DFT results

Formula & Space group & System & Functional & Remark & Result \\
\hline
Ni$_4$VMg$_3$ & No. 166 & on the lattice of Mg3VRh4 & r2SCAN & - & mean density of states in a window of roughly ±0.2 eV centred on E$_F$ 0.782 states/eV per atom \\
LaY2B6 & R-3m & +2% biaxial strain in the (0001) plane & HSE06 & - & mean density of states in a window of roughly ±0.2 eV centred on E$_F$ 0.322 states/eV per atom \\
Sr2HfFeO6 & Fm-3m & - & rMS-RPBEl & - & mean density of states in a window of roughly ±0.2 eV centred on E$_F$ 0.398 states/eV per atom; spin polarisation in the vicinity of the Fermi level -100 %; maximum spin magnetic moment on a single atom 1.655 Bohr magnetons \\
Pd$_7$Mo & No. 139 & - & r2SCAN+SOC & - & mean density of states in a window of roughly ±0.2 eV centred on E$_F$ 0.841 states/eV per atom \\
Pd$_2$LaCaAs$_2$ & No. 164 & - & BEEF-vdW & - & mean density of states in a window of roughly ±0.2 eV centred on E$_F$ 0.274 states/eV per atom \\
CrVCaB$_6$ & No. 44 & +1.6% biaxial strain in the (001) plane & HSE06 & - & mean density of states in a window of roughly ±0.2 eV centred on E$_F$ 0.296 states/eV per atom; energy difference ΔE with respect to the unstrained lattice 6.689 meV/atom; mean in-plane normal stress in the tension-positive convention 7.035 GPa \\
Ti$_5$TaC$_4$ & No. 156 & - & MS-PBEl & - & mean density of states in a window of roughly ±0.2 eV centred on E$_F$ 0.432 states/eV per atom; spin polarisation in the vicinity of the Fermi level 17.61 %; maximum spin magnetic moment on a single atom 0.301 Bohr magnetons \\
AlNi$_4$Ca$_4$ & No. 12 & - & r2SCAN & doubtful & mean density of states in a window of roughly ±0.2 eV centred on E$_F$ 0.490 states/eV per atom \\